Computed values

We ran PBEsol on TiAlN₂ (titanium aluminum nitride) (P3m1, No. 156) and found that its electronic density of states near the Fermi level (within about 0.4 eV) is 0.353 states/eV per atom, its near-EF spin polarization is 0.20 % and its largest local magnetic moment (spin contribution) is 0.292 μB.

We ran PET-OMAD-S (machine-learned potential) on the Ti-Ta-W-Mo compound TiTaWMo (Cmm2, No. 35) ((010) in-plane biaxial strain of +1.6%) and found that its average volume per atom is 16 A^3/atom.

We ran GW (G0W0 from PBE) on GaAlSb₂ (gallium aluminum antimonide) (R3m, No. 160) and found that its calculated band gap is 0.9 eV.

When Co2Os2O7 (Fd-3m) is calculated with PBE+U, the largest local magnetic moment (spin contribution) is 2.700 μB.

We ran r2SCAN on Cr₂PCl (P4̄m2, No. 115) and found that its magnetic moment per atom is 2.0 Bohr magnetons per atom.

When the Mg-Al compound MgAl (Fd3̄m, No. 227) is calculated with rSCAN, the average vF is 10.35 10⁵ m/s.

We ran PBE on willemite-II Si₃N₄ (-2.4% strain applied along the [111] axis) (remark: doubtful) and found that its mh* (harmonic average over directions) is 1.248 m_e and its strain energy Es is 9.058 meV per atom.

When CaCu5-type YCu5 (P6/mmm) (-1.5% biaxial strain in the (0001) plane) is calculated with r2SCAN, the out-of-plane strain ε⊥ for the (0001) orientation is 1.320 %.